First-principles data

HSE06 run on monoclinic Zn3SeS2 in Cc, #9, Se-site N finished: acceptor ionization energy (0/1−) = 0.10 eV, (0/1−) acceptor level below the conduction band = 2.89 eV